Computed values

harmonic transition-state theory on rev-vdW-DF2 gives the elementary step SiH2I2* → SiH2I* + I* on the Si termination of tetragonal WSi2(112) at 6.4 nm⁻² Br precoverage (slab area 1.24 × 10⁻¹⁴ cm² per cell) (remark: this method missed its lab check on clean surfaces' barriers; the surface itself rearranges; the layer has a lower arrangement that the search missed; the layer rearranges into a higher form than its reference, and a lower one may exist) a base-10 logarithm of the forward reaction rate constant in s⁻¹ at 200 °C of -7.6, a base-10 logarithm of the forward reaction rate constant in s⁻¹ at 300 °C of -4.2 and a base-10 logarithm of the forward reaction rate constant in s⁻¹ at 400 °C of -1.8.

r2SCAN ΔSCF predicts that F on O's site next to Y on Ge's site in alpha-quartz GeO2 in P3121 (charge -2, atom: Y with 4 O at 2.11 to 3.01 Å and 1 F at 2.23 Å, part of the defect) (remark: such values missed their lab check, which had only other elements) has an Y 3d core-level shift with respect to Y_Ge in the -1 charge state of -0.31 eV, an initial-state contribution to the Y 3d core-level shift relative to substitutional Y on the Ge site in charge state -1 of -0.12 eV and a final-state relaxation contribution to the Y 3d BE shift (reference: Y on the Ge sublattice at charge -1) of -0.19 eV.

r2SCAN predicts that an O atom (bonded to 2 Ga and 1 Zn; 3.38 Å from the defect) at an O vacancy (charge +2; the missing O was bonded to 1 Ga and 3 Zn; nearest metals Ga at 2.1 Å, Zn at 2.2 Å, Zn at 2.3 Å, Zn at 2.4 Å and Zn at 3.7 Å) in a-GaZnO (Ga:Zn = 1:1) (remark: such values missed their lab check; a learned potential made the glass) has a ¹⁷O quadrupolar coupling constant C_Q of 4.96 MHz and an electric-field-gradient (EFG) asymmetry η of 0.49.

r2SCAN+rVV10 predicts that one Sr atom on unsupported monolayer 1H-MoS2 with a 21.8° tilt boundary of pentagon-heptagon pairs, S-S bonded (relaxed adsorption geometry) (remark: this method missed its lab check) has a d_⊥ from the sheet mid-plane of 3.24 Å.

LDA on r2SCAN+rVV10 geometries gives a shorted capacitor of polar (Pca21) Hf0.5Zr0.5O2 (001) between W(110) electrodes (8 cation planes thick, ordered alloy, bcc W strained to fit the film, abrupt single-domain model, polarization counted from cubic fluorite, with Hf in place of all the outermost cations at its top interface) (remark: not checked against measurements) an average electron barrier of the two contacts, poled up minus poled down of -0.01 eV and a net energy change on reversing the polarization from down to up of 0.02 J m-2.

PBEsol gives zinc blende AlN co-doped with 8.33% Li and 16.7% Ti on the cation sites (zero stress, one Al36Ti8Li4N48 special quasirandom structure (SQS)) (remark: the same calculation in HSE06 missed its lab check) a calculated band-gap energy (counting any defect levels) of 0.27 eV.

G0W0@r2SCAN + r2SCAN relaxation energies gives interstitial Pt in B4C in Cm (remark: a lower state may be missing; spin-orbit coupling matters here, and is left out; less sure for a partly filled d or f shell; an unsure finite-size correction; the host's gap may be too narrow; not converged with the cell's size; not checked against measurements) a (+2/+1) defect level above the top of the valence band of 0.43 eV.

DD-r2SCAN + one-dimensional multiphonon theory with HSE06 coupling predicts that Ag_Hf in ordered Hf0.5Zr0.5O2 in Pc (N↑ − N↓ equivalent to 1 μB at q = -2 and 0 μB at q = -3) (remark: the host also self-traps holes; from an extrapolated curve; other routes probably dominate; depends on where the coupling is taken; such values missed their lab check badly, and real capture can be far faster) has a σ_p (direct multiphonon, 300 K, q = -3) of 7e-24 cm².